First-principles data

formula	space group	case	method	remark	result
O_i defect in amorphous In-Ga oxide, cation ratio In:Ga = 1:2	-	peroxide dumbbell when relaxed at charge 0, O–Ga 2.00 Å and O–In 2.27 Å at one end, O–Ga 1.91/2.02 Å at the other	HSE06 (relaxed in HSE06)	a learned potential made the glass; not checked against measurements, and a related check on crystals missed; one site in one model	effective U parameter (correlation energy) -0.12 eV
Ge	-	V_Ge, total spin moment of 2 μB in the -2 charge state and 1 μB in the -3 charge state	HSE	the spin is unsure	offset ΔQ of the potential energy curve minima for charge states -2 and -3 2.17 amu^½ Å; largest atomic displacement between the -2 and -3 charge states 0.09 angstrom
reaction in which aqueous H2O2 oxidizes the silicon–silicon bond of the SiH2(OH)-Si(GeH3)3 cluster model for SiGe	-	reactants plus 3 explicit H2O, etchant conc. 1 M, multistep oxidative route	LC-ωPBE-D3(BJ)/SMD//B3LYP-D4	this method missed its lab check	G_rel of the reactant complex (RC) at 25 °C, with the infinitely separated reactants set to zero 23.3 kJ/mol; ΔG of the first intermediate (adduct) vs. separated reactants at 25 °C 90.7 kJ/mol; relative Gibbs energy of the adduct INT2 (25 °C, separated reactants as zero) 43.3 kJ/mol; Gibbs energy of the third transition state relative to the separated reactants (Si-O forms, Si-Si breaks, O-O breaks and 2 H transfers, 25 °C) 121.2 kJ/mol; relative Gibbs energy of the post-reaction complex (25 °C, separated reactants as zero) -472.7 kJ/mol
clean monoclinic ZrO2(-111) slab	-	S atom (bonded to H and C, and to Zr of the surface; donating an H bond to O) of intact adsorbed EtSH, surface coverage 0.75 nm⁻²	PBEsol ΔSCF on r²SCAN+rVV10 geometries	its lab check passed, but had no case like this	S 2p3/2 core-level binding energy (CLBE, from the surface's pre-adsorption vacuum level, aligned to one measured peak) 168.31 eV
clean W(110) vs. a-Si3N4, σ(NH2) = 4.3 nm⁻², σ(NH) = 4.3 nm⁻²	-	initial uptake of Mo(C6H6)2 after the inhibitor acetylacetone (enol) (100 Pa; a layer with a one-molecule gap in each cell wherever it stays), precursor pressure of 10 Pa	transition-state theory on r²SCAN+rVV10 (no better than guessing on published processes)	this method missed its lab check on sticking probabilities; first steps on ideal surfaces, not a film's selectivity; one patch of a glass that a learned potential made; the limits are for a further step that takes 1 s or no time; the slab has a lower form; this approach missed its lab check on selectivity; uptake on Si3N4 may be too low; uptake on W(110) may be too high	lower bound on log10(r_uptake on W(110) / r_uptake on Si3N4) at 150 °C 16.8; lower bound on log10(r_uptake on W(110) / r_uptake on Si3N4) at 250 °C 14.5; lower bound on log10(r_uptake on W(110) / r_uptake on Si3N4) at 350 °C 13.0; upper bound of log_10(r_W(110)/r_Si3N4), r = uptake rate, at 150 °C 20.4; upper bound of log_10(r_W(110)/r_Si3N4), r = uptake rate, at 250 °C 17.4; upper bound of log_10(r_W(110)/r_Si3N4), r = uptake rate, at 350 °C 15.2
Pt on W's site in amorphous WN	-	mean over sites	PBEsol on r²SCAN geometries	not checked against measurements; a learned potential made the glass	E_sub (vs. bulk Pt and bulk W) 1.60 eV
α-cristobalite SiO2(101) terminated by 4.9 non-geminal single silanol groups per nm²	-	reaction O-HfBr3* + H2S → O-HfBr2(SH)* + HBr (co-reactant's ligand exchange; following O-H* + HfBr4 → O-HfBr3* + HBr; the grafted Hf is bonded to one O and one OH of the surface), 1.63 nm² surface cell	HSE06-D3(BJ)//r²SCAN+rVV10	r2SCAN+rVV10 missed its lab check on barriers	activation energy with respect to the adsorbed reactant 0.99 eV; transition-state energy relative to the separated reactants 0.47 eV; reverse barrier height with respect to the products in their adsorbed state 0.19 eV; overall kinetic barrier for reaction and desorption (largest cumulative climb between any state and a later one) 1.19 eV
dissociation of adsorbed CH3C(C)CH2 into adsorbed CH3C(C)CH and an adsorbed H atom on Al-terminated γ-TiAl(110)	-	-	r²SCAN+rVV10//rev-vdW-DF2	not checked against measurements; the slab's lower magnetic state isn't used	reaction energy for separately adsorbed reactants and products -0.48 eV
ZnO	-	N_O, total spin moment of 1 μB in the 0 charge state and 0 μB in the -1 charge state	r²SCAN + one-dimensional multiphonon theory with HSE06 coupling	this level is far from its measurements; such values missed their lab check badly, and real capture can be far faster	σ_n (direct multiphonon, 300 K, q = 0) 2.9e-17 cm²
InGaZnO4	#10	migration of the S interstitial, with its cations ordered, path: the lowest for long-range travel along one line, charge 0	r²SCAN	a rival form or path lies close; not checked against measurements	activation energy for migration under hydrostatic strain, volume change -1.5% 0.532 eV; activation energy for migration under hydrostatic strain, volume change +1.5% 0.493 eV; E_m at -2% biaxial (001) in-plane strain 0.364 eV; E_m at +2% biaxial (001) in-plane strain 0.611 eV; E_m under [100] uniaxial stress at -1% strain 0.365 eV; E_m under [100] uniaxial stress at +1% strain 0.652 eV
decomposition of CHNH2* into CHNH* and H* over Si/Ti-terminated TiSi2(131) in the C54 phase (lattice constants ordered a < b < c)	-	-	r²SCAN+rVV10//rev-vdW-DF2	the same calculation in rev-vdW-DF2 missed its lab check	activation barrier relative to the adsorbed reactant 1.10 eV
InP	-	Au_In, total spin moment of 1 μB in the -1 charge state and 0 μB in the -2 charge state	HISS	such values missed their lab check	luminescence band width at 0 K for capture of an electron by the defect with charge -1 0.13 eV; FWHM at 0 K of the luminescence from hole capture by a centre of charge -2 0.13 eV